Calculated properties

Compound	Space group	System	Functional	Result
monoclinic V₅Se₂S₂(001) surface	C2/m	19.3 Å thick film	r²SCAN	⟨dNN⟩ 2.383 angstrom; extent of the slab's atomic coordinates along the surface normal 17.68 angstrom; shortest interatomic distance 2.315 angstrom
LaPtSbO6	P312	(11-20) surface, 5.3 Å film	HSE06	⟨dNN⟩ 1.941 angstrom; extent of the slab's atomic coordinates along the surface normal 4.599 angstrom; shortest interatomic distance 1.861 angstrom
ZrPd2Al5	-	(100) film, about 10 Å thick (on the ordered crystal's own axes), with Cd for the outermost Al	PBEsol	⟨dNN⟩ 2.617 angstrom; thickness between the outermost atoms 9.047 angstrom; nearest-neighbor distance between a substituted site and the rest of the film 2.690 angstrom
tetragonal SrMgGaGe₂(100) surface	I4̄m2	4.3 Å thick film	PBEsol	⟨dNN⟩ 2.741 angstrom; extent of the slab's atomic coordinates along the surface normal 3.133 angstrom; shortest interatomic distance 2.616 angstrom
monoclinic ordered HfS₁.₅Se₀.₅	Pm	sheet, 4 ML	HSE06+D3	⟨dNN⟩ 2.551 angstrom; thickness between the outermost atoms 21.16 angstrom; average layer spacing d_avg 6.044 angstrom
SrTeO4	C2/c	(001) surface, 8.2 Å film	PBEsol	⟨dNN⟩ 1.978 angstrom; extent of the slab's atomic coordinates along the surface normal 6.728 angstrom; shortest interatomic distance 1.849 angstrom
monoclinic KAuS₃(001) surface	C2/c	10.3 Å thick film	HSE06	⟨dNN⟩ 2.343 angstrom; extent of the slab's atomic coordinates along the surface normal 9.825 angstrom; shortest interatomic distance 2.074 angstrom
monoclinic Cd₅HgTe₆(100) surface	C2	6.9 Å thick film	HSE06	⟨dNN⟩ 2.790 angstrom; extent of the slab's atomic coordinates along the surface normal 5.036 angstrom; shortest interatomic distance 2.775 angstrom
YMn2Si	R3m	(11-20) surface, 11.5 Å film	PBEsol	⟨dNN⟩ 2.412 angstrom; extent of the slab's atomic coordinates along the surface normal 9.939 angstrom; shortest interatomic distance 2.166 angstrom
monoclinic FeAsTe(001) surface	P2₁/c	11.2 Å thick film	r²SCAN	⟨dNN⟩ 2.359 angstrom; extent of the slab's atomic coordinates along the surface normal 9.821 angstrom; shortest interatomic distance 2.230 angstrom
monoclinic ScAu₅(010) surface	C2/m	8.1 Å thick film	PBEsol	⟨dNN⟩ 2.827 angstrom; extent of the slab's atomic coordinates along the surface normal 6.030 angstrom; shortest interatomic distance 2.793 angstrom
Y8InSe4	I4/m	(101) surface, 11.3 Å film	r²SCAN	⟨dNN⟩ 2.823 angstrom; extent of the slab's atomic coordinates along the surface normal 10.46 angstrom; shortest interatomic distance 2.740 angstrom